- elementary step CH3CH* + * → CH3* + CH* on Mo(110): RPBE//rev-vdW-DF2 reaction barrier measured from the adsorbed reactant 0.96 eV